HSE06 predicts that a platinum substitutional on gallium in gallium(III) nitride (charge -1, spin 1, about C3v symmetry, nucleus: Pt with 4 N at 2.09 to 2.18 Å, part of the defect and with the most spin) (remark: transition-metal guests' couplings missed their lab check; the orbital term is left out, and may be large) has an axial hyperfine parameter b for platinum-195 (defined by A∥ = a + 2b) of -83.4 MHz.